DFT results

At the r2SCAN+rVV10 level, BaLaS₂ (space group No. 194) shows a shortest La–S bond length of 2.95 Å and a shortest Ba–S bond length of 3.16 Å.
At the r2SCAN level, Ba₂PtAuZn (space group No. 11) shows a Re(ε) at 633 nm of -2.2 and an imaginary part of the dielectric constant at a wavelength of 633 nm of 11.